Calculated properties

[DFT-LDA] NaYIn2Cl6 (space group R3): cell volume per atom = 26.6 A^3/atom
[PET-OMat-S (machine-learned potential)] ordered AlP0.8As0.2 (space group I-4): cell volume per atom = 21.4 A^3/atom